First-principles data

Crystal; Space group; Case; Theory; Mean lattice thermal conductivity with one isotope of each element at 300 K by the Boltzmann equation in r2SCAN [W/(m K)]; Share of the heat-carrying phonons' scattering that is by four-phonon collisions at 300 K by the Boltzmann equation in r2SCAN [%]; Free path beyond which half of the heat is carried at 300 K by the Boltzmann equation in r2SCAN [nm]
Mg3Al2Se6; R-3m; temperature: 300; r²SCAN+rVV10; 5.15; 7.5; 27.3